Compound, Symmetry, Method, Result
AgAl7, Fm-3m, DFT (r2SCAN), enthalpy of formation 0.03 eV/atom
Ba₆Ni₅O₁₅, R32, r²SCAN+U, average Bader volume per Ba atom 22.6 Å^3; average Bader volume per Ni atom 7.6 Å^3; average Bader volume per O atom 12.6 Å^3
Sm₃MnGaS₇, P6₃, DFT (r2SCAN), electron band mass 2.50 mₑ
Sc₂ZnIn₅, Amm2, DFT (r2SCAN), plasma frequency ωp 4.46 eV; √⟨v_F²⟩ 6.47 ×10⁵ m/s; ρλ 17.1 ×10⁻¹⁶ Ω m²; lowest Drude plasma frequency 4.31 eV; plasma frequency along the direction where it is highest 4.55 eV; figure of merit ρλ along the optimal transport axis 15.7 ×10⁻¹⁶ Ω m²
La₂Mo₂Ge₂C, C2/m, DFT (r2SCAN), plasma frequency ωp 2.25 eV; √⟨v_F²⟩ 3.87 ×10⁵ m/s; ρλ 40.4 ×10⁻¹⁶ Ω m²; lowest Drude plasma frequency 2.11 eV; plasma frequency along the direction where it is highest 2.40 eV; figure of merit ρλ along the optimal transport axis 36.5 ×10⁻¹⁶ Ω m²
TmYAg₂Te₄, Cmm2, r²SCAN+rVV10, enthalpy of formation -1.07 eV/atom
CuAl₂AsSe₂, I4̄m2, DFT (r2SCAN), Pugh ratio (K/G) 2.11; longitudinal sound velocity vL 5.21 km s⁻¹; transverse acoustic velocity 2.81 km s⁻¹; mean sound velocity vm 3.13 km s⁻¹; Debye temperature (ΘD) 333 K; minimum lattice thermal conductivity κ_min 0.77 W m⁻¹ K⁻¹
CsGaBP₂O₈(OH), P2₁/c, r²SCAN + spin-orbit coupling, magnitude of the valence-band spin splitting 0.00 meV; valence-band spin-splitting coefficient α 0.00 eV Å; energy separation of the spin-split conduction bands 0.00 meV; spin-splitting coefficient α for conduction electrons 0.00 eV Å
SrIn2Te2Se2, Cccm, r²SCAN+rVV10, bulk modulus 28 GPa
Cs2KInSb2, Ibam, r²SCAN+rVV10, VB1–VB2 splitting 0.02 eV
KYS₂, R3̄m, r²SCAN+rVV10 shifted to the HSE06 gap, ordinary refractive index at 589 nm 2.27; index of refraction for c-polarized light (589 nm) 2.15
Ba2NdInS5, Cmc21, r²SCAN+rVV10, electron band mass 0.34 mₑ
La₃Ir₄P₄, Immm, DFT (r2SCAN), DOS at EF 0.34 per eV per atom
Li4Rh2TlIn, P-4m2, DFT (r2SCAN), DOS at EF with SOC 0.34 per eV per atom
bismuth selenide bromide, Pnma, r²SCAN+rVV10, Bader partial charge averaged over Bi sites 1.23 e; Bader partial charge averaged over Se sites -0.64 e; Bader partial charge averaged over Br sites -0.60 e
Rb₃PuF₆, P2₁/c, r²SCAN+U, volume per atom 21.9 Å³/atom